Q: What does GGA-PBE give for the (11-20) surface of SnSiGe2 in P3m1 (8.3 Å film, hydrogen-capped)?
A: The ionization energy is 4.69 eV.

Q: What does GGA-PBEsol give for a (1 0 0) slab of WTiO4 in Imm2 (8.0 Å film)?
A: The ionization energy is 3.53 eV.

Task: estimate the LDA result for a (11-20) slab of 2H-aluminum phosphide (11.7 Å film).
Answer: ionization energy 5.82 eV

Task: estimate the GGA-PBE result for a (11-20) slab of CaPbS2 in R-3m (6.1 Å film).
Answer: ionization energy 3.80 eV